First-principles data

According to HSE06-D3(BJ)//r2SCAN+rVV10, the etch step HCl(g) → Cl (on 1 Ti) + H (on 1 O) (HCl splitting its H-Cl bond, starting over Ti and O) on hydroxylated anatase TiO2(001) surface with 4.7 terminal OH per square nanometre (1.28 nm² cell) (remark: not checked against measurements; other bonds change too) has an overall reaction energy of the same dissociative step from non-interacting reactants to the most stable final state found (which may not be bonded as written) of -0.60 eV.
According to detailed balance with unit sticking on rev-vdW-DF2, SiCl3OC(CH3)(CHC(CH3)(O)) adsorbed on Ru/Si-terminated CsCl-type RuSi(110) (remark: this method missed its lab check on binding energies; a lower, chelated state may have been missed) has a common logarithm of the desorption rate coefficient k_des in s⁻¹ at 200 °C of 7.5, a common logarithm of the desorption rate coefficient k_des in s⁻¹ at 300 °C of 9.6 and a common logarithm of the desorption rate coefficient k_des in s⁻¹ at 400 °C of 11.1.
According to HSE06-D3(BJ)//r2SCAN+rVV10, the reaction Hf* + F* + NH3(g) → Hf(NH2)* + HF(g) at a top Hf atom (originally bonded to already come out onto the surface, 6.3 Å from its site, and has 6 F) on fluorinated (-111) surface of monoclinic HfO2 with 18.3 F atoms per nm² (in a rebuilt form of the surface, 1.31 nm² cell) (remark: not checked against measurements; the surface has many rebuilt forms, and lower ones may exist; the surface is metastable, as it has a lower form) has a reaction energy of the ligand's uptake of 0.77 eV.
At the RPBE level, oxygen diffusing along a symmetric Σ3 (111)[1-10] tilt boundary in FCC rhodium (remark: the same calculation in r2SCAN missed its lab check) shows a relative energy of substitutional O, referenced to the most stable O state there of 0.13 eV and an excess energy of O on an interstitial site over the most favorable O configuration there of 0.00 eV.
At the r2SCAN (VASP) level, Y on Al's site at the intrinsic stacking fault on (111) in Al (Fm-3m, no. 225) shows a QTAIM charge of Y in the site adjacent to the fault plane of 1.2 e, a d_min(Y–Al) at the site closest to the fault plane of 2.915 Å, an off-site shift Δr(Y) at the site closest to the fault of 0.10 Å, a net atomic charge of Y from Bader analysis, far from the fault of 1.2 e, a distance from Y to its nearest Al neighbor in the bulk-like region far from the fault of 2.920 Å and an off-center displacement of Y far from the fault of 0.00 Å.
According to PBEsol on rescaled r2SCAN geometries, a free-standing 0.94 nm diameter [2-1-10] nanowire of Ru (P6_3/mmc, no. 194) (14 atoms per repeat, 300 K, current along the wire) (remark: not checked against measurements; functionals differ widely on its moments; its moments gain little, and may vanish with more k-points) has a ballistic conductance for a Fermi level shift of -0.2 eV of 14.8 G₀, a ballistic conductance for a Fermi level shift of -0.1 eV of 14.6 G₀, a ballistic conductance for a Fermi level shift of +0.1 eV of 15.0 G₀ and a ballistic conductance for a Fermi level shift of +0.2 eV of 14.7 G₀.
At the B2GP-PLYP-D3(BJ)//ωB97X-D3(BJ) level, the reaction Mo(CF3)F5(g) → MoF5(g) + CF3(g) (remark: not checked against measurements) shows a BDE at 0 K of 0.91 eV.
According to r2SCAN with HSE06 band edges, C on the N site in wurtzite InN (P6_3mc, no. 186) (with chemical potentials relative to the elements of 0 eV for C and -0.2 eV for N) (remark: an unsure finite-size correction; not checked against measurements) has a formation energy E_f of the defect with charge 0 for a Fermi level at the top of the valence band of 3.19 eV, a formation energy E_f of the defect with charge -1 for a Fermi level at the top of the valence band of 3.91 eV and a defect formation energy at mid-gap of 3.19 eV.
At the HISS level, Cl occupying the oxygen site in a-Ga2O3 (mean over sites) (remark: a learned potential made the glass; not checked against measurements) shows a trap depth Ec − Et (1+/1-) of 0.41 eV.
According to CCSD(T)//ωB97X-D3(BJ), the electron-attachment-induced fragmentation of vapor-phase CHBr2 into CHBr⁻ and neutral Br (remark: not checked against measurements) has a thermochemical threshold Eth(0 K) of 1.47 eV.
At the r2SCAN-D4//ωB97X-D3(BJ) level, gaseous AlH(NEtMe2) (name: (ethyldimethylamine)hydridoaluminium) (remark: not checked against measurements) shows an IP_vert of 6.26 eV and an adiabatic ionization energy of 5.87 eV.
At the r²SCAN level, an oxygen divacancy (V_O–V_O) in HfZrO4 (Pc, no. 7) (polar orthorhombic phase, Hf and Zr in alternate (001) planes, charge 0, on the O site with 2 Hf at 2.12 to 2.24 Å and 2 Zr at 2.15 to 2.26 Å, atom: O with 2 Hf at 2.10 to 2.17 Å and 2 Zr at 2.16 to 2.33 Å, 2.4 Å from the defect) (remark: the vacancy's electrons may be shared out unevenly) shows a ground-state q_Bader(O) of -1.36 e and an O Bader charge variation ΔQ with respect to the perfect lattice of -0.02 e.
At the r2SCAN+rVV10 level, the reaction CoCp2 → C10H9Co* + H* (by C-H scission; CoCp2 = bis(cyclopentadienyl)cobalt) at a full inhibitor layer of aniline (bound by aniline → C6H6N* + ½ H2; 5.4 per nm²), less one molecule per cell, on bare Cu(111) surface (1.48 nm² cell) (remark: an unconfirmed saddle) shows a Bader charge of the reacting Cu atom at the transition state of 0.19 e, a Bader charge of the reacting C atom at the transition state of -0.27 e and a Bader charge of the reacting H atom at the transition state of -0.13 e.
At the ωB97M-V//ωB97X-D3(BJ) level, gaseous HfCl(NH2)2⁺ (cation of: diamidochlorohafnium) shows a spin multiplicity of the ground state of 1.
At the r2SCAN with HSE06 band edges level, B at an interstitial site in wurtzite GaN (P6_3mc, no. 186) (remark: a lower state may be missing; a charge may not be stable; a further charge may be stable) shows a q_max (stable charge states) of 3 e and a lowest charge state that is stable of -1 e.
At the r2SCAN on r2SCAN+rVV10 geometries level, reacted SiH2 (split into SiH (on Ru) and H (on Ru)) on clean (110) surface of RuAl (coverage 1.00 per nm²) (remark: other products may be lower) shows a work function of the adsorbate-covered surface of 4.64 eV.
At the PBE0-D3(BJ)//ωB97X-D3(BJ) level, gaseous C4F10 (name: decafluorobutane) (remark: not checked against measurements) shows an AEA (highly stretched anion) of 0.07 eV and a VDE at the anion's greatly elongated equilibrium geometry of 3.17 eV.
According to r²SCAN, zinc-blende-type AlN alloyed with Zn and Ti at cation fractions of 8.33% and 8.33%, respectively (stress-free, one quasi-random Al40Zn4Ti4N48 cell) (remark: the same calculation in HSE06 missed its lab check) has a theoretical electronic band gap (counting any defect levels) of 1.92 eV.
According to RPBE//rev-vdW-DF2, the elementary step cyclo[C(CHCH)CHCHCHCH]* + O* -> cyclo[C(CHCH)CCHCHCH]* + OH* on the Ir(211) surface has a reaction barrier referenced to the separately adsorbed reactants of 2.07 eV.
At the ωB97X-D3(BJ) level, the gas-phase protolysis Ru(C2H5)Cp(CO)2 + HCOOH → Ru(C2H5)(HCOO)(CO)2 + CpH shows a r_Ru–O (new bond in product 1) of 2.15 Å, a Ru–O Mayer bond order in the first product (new bond) of 0.76, a Hirshfeld charge q(Ru) in the first product of 0.43 e, a new H–C bond length in the second product of 1.11 Å and a Mayer bond order (MBO) of the newly formed H–C bond in the second product of 0.92.
According to r2SCAN+rVV10, the etch step (*O)2Si(OH)2 + SF4(g) → (*O)2SiF(OH) + SF3(OH)(g) (SF4 replacing OH) on α-quartz SiO2(0001) with 9.7 OH per nm², all in geminal Si(OH)2 pairs (1.44 nm² cell) has a Si-F distance of the newly formed bond in the product of 1.58 Å.
According to LAK ΔSCF on r2SCAN geometries, an O atom (neighbours Ga at 1.83 Å (which has 4 O), Zn at 1.86 Å (3 O), Ga at 1.92 Å (3 O); 2.27 Å from the defect) at an O vacancy (charge 0; the missing O was bonded to 1 In, 1 Ga and 1 Zn; nearest metals Ga at 1.5 Å, In at 1.9 Å, Zn at 2.2 Å, Ga at 3.3 Å and Ga at 3.4 Å) in underdense amorphous InGaZnO4 of density 4.75 g/cm³ (remark: not checked against measurements; a learned potential made the glass) has a ΔEB(O 1s) with respect to the pristine-film O average of 0.15 eV.
According to HSE06 ΔSCF on r2SCAN+rVV10 geometries, an F atom (in F5W; bonded to W; accepting an H bond from O; one of 4 alike) of the adsorbed product of the step O-H* + WF6 → O-WF5* + HF on hydroxylated α-Al2O3(0001), with 15.3 bridging OH per nm² (coverage 0.73 per nm²) (remark: not checked against measurements; the product may have lower forms) has a ΔBE(F 1s) vs. F bonded to W in WF6(g) of -3.51 eV.
At the r2SCAN-D4//PBE0-D3(BJ) level, the gas-phase reaction [InCl3]2 → 2 InCl3 shows a ΔH_diss at 298 K of 126.0 kJ mol⁻¹.
At the r2SCAN on HSE06 geometries level, interstitial As in zinc-blende GaAs (charge 0, spin 1/2, about Cs symmetry, nucleus: As with 3 Ga at 2.35 to 2.73 Å and 1 As at 2.38 Å, part of the defect and with the most spin) (remark: the isotropic part lacks core polarization; in a test radical the isotropic part was over 25% off the all-electron value) shows a ⁷⁵As isotropic hyperfine coupling constant a_iso of -40.6 MHz and a b(⁷⁵As) (anisotropic hf term, A∥ = a + 2b) of 141 MHz.
At the HSE level, a Ga atom (bonded to 3 As at 2.43 to 2.46 Å; 1.1 Å into the In0.5Ga0.5As from the interface) in a stack of Al2O3 layer on the (110) surface of In0.5Ga0.5As (remark: one small model of the interface; the alloy is an ordered stand-in) shows a ground-state IAO charge of Ga of 0.26 e.
At the harmonic transition-state theory on optB88-vdW//rev-vdW-DF2 level, the reaction Zn(iPr-amd)* → Zn* + iPr-amd* on Co(0001) (iPr-amd: N,N'-diisopropylacetamidinate) (remark: the same calculation in rev-vdW-DF2 missed its lab check on barriers) shows a log₁₀ of the forward rate constant kf (s⁻¹) at 200 °C of 7.6, a log₁₀ of the forward rate constant kf (s⁻¹) at 300 °C of 8.4, a log₁₀ of the forward rate constant kf (s⁻¹) at 400 °C of 8.9 and a log10 of the reverse rate constant in s⁻¹ at 300 °C, per site at unit coverages of 6.1.
According to r2SCAN ΔSCF on r2SCAN+rVV10 geometries, a surface Ti atom (bonded to 7 Si, and to Ga and C of the adsorbate; level with the adsorbate-free surface's top heavy atom) beside reacted GaMe3 (split into C2H6Ga (on Si and Ti) and CH3 (on Si and Ti)) on bare C54-TiSi2(001) (coverage 0.64 per nm²) (remark: its lab check passed, but had no case like this; the thin slab distorts; the surface is metastable, as it has a lower form; other products may be lower) has an EB(Ti 2p3/2) − EB(substrate Ti 2p3/2) of 0.62 eV, a Ti 2p3/2 CLS in the initial-state approximation, relative to the substrate peak of 1.04 eV and a screening component of the substrate-referenced titanium 2p3/2 binding-energy shift of -0.42 eV.
According to RPBE//rev-vdW-DF2, the reaction Ni(iPr-dad)2* → Ni(CH3CH(CH3)NCHCHNC(CH3)CH3)(iPr-dad)* + H* on Al/Ni-terminated NiAl(110) precovered with 12.2 Al per nm² (1.64 nm² cell, iPr-dad: 1,4-diisopropyl-1,4-diazabutadiene) (remark: the reactant is unbound in this method, so this means little) has an energy barrier for the surface reaction from the adsorbed initial state of 0.88 eV.
According to r²SCAN, tetragonal Hf0.5Zr0.5O2 in P42/nmc with La at 6.25% and Ce at 3.12% of the cation sites and O vacancies at 1.56% of the O sites for charge neutrality (stress-free, one quasi-random Zr15Hf14La2CeO63 cell) (remark: not checked against measurements) has an orientationally averaged ε∞ of 4.96.
At the HSE06+D3(BJ)//r2SCAN+rVV10 level, Ag_2 cluster on an h-BN monolayer (lowest form found, unreacted with the surface) (remark: the same calculation in r2SCAN+rVV10 missed its lab check) shows an average adatom–adatom binding energy per atom of the cluster, isolated-adatom reference (positive = attractive) of 0.81 eV, a ΔE for detaching one adatom to infinite separation on the surface of 1.62 eV and a binding energy per atom relative to free atoms (positive = bound) of 1.04 eV.
According to RPBE//rev-vdW-DF2, *SiHI3 → *SiI3 + *H on NiSi2(111) (Si-terminated) (remark: the reactant is unbound in this method, so this means little) has an energy barrier for the surface reaction from the adsorbed initial state of 0.34 eV.